Simulation summary

With r2SCAN+rVV10, we obtain for the etch step *ZrF5 + *O + HF(g) + HF(g) → *ZrF5-F + *O-H + HF(g) (HF splitting its H-F bond over ZrF5 and O, with a second HF as the proton's relay) on fluorinated monoclinic ZrO2(-111), with 18.0 F per nm² (1.33 nm² cell) (remark: other bonds change too; the saddle covers only a later part of the step; the surface is metastable, as it has a lower form) a μ⊥(TS) − μ⊥(initial surface) per cell, positive toward the vacuum of -0.08 e Å.